Simulation summary

SiC (F-43m, cubic), Si on C's site at the Si core of the 90° Shockley partial, Burgers vector 1/6⟨112⟩, line along ⟨110⟩, glide plane (111), core structure: glide set, with the double-period reconstruction, one defect per 12.3 Å of line
functional: HSE06 on r2SCAN geometries
remark: the same calculation in r2SCAN missed its lab check in Si
Eb to the dislocation (q = 0, Eb > 0 attractive): 2.34 eV